GGA-PBEsol gives a neutral O monovacancy (next to 1 Bi and 1 Ta) in BiTa3K4O12 (Im-3m) (40-atom supercell, elemental reference states) an E_f of 1.66 eV.